At the rev-vdW-DF2 level, the band of the symmetric Sn-N stretch of N bonded to two C and Sn (mixed with the skeletal bend at N bonded to two C and Sn; one mode per cell) at the reacting site after the step O-SiMe3* + Sn(NMe2)4 → O-Sn(NMe2)3* + SiMe3(NMe2) (earlier: SiMe3(NMe2) binds at O-H and loses NMe2 as HNMe2) on α-cristobalite SiO₂(101) slab bearing 4.9 single silanols (≡Si-OH) per square nanometer of surface (simulation cell of 1.6 nm²) (remark: not checked against measurements; the product may have lower forms) shows an infrared intensity per cell for polarization perpendicular to the surface of 0.7 km/mol.